DFT-r2SCAN predicts that diffusion of the pair of substitutional Ta and a vacancy on Ni sites along the Σ3 (111)[1-10] symmetric tilt grain boundary in CsCl-type NiAl (remark: not checked against measurements; the defect's lowest form includes an antisite, and might come apart) has an E_segr vs the same defect in bulk NiAl (<0 = bound) of -1.68 eV.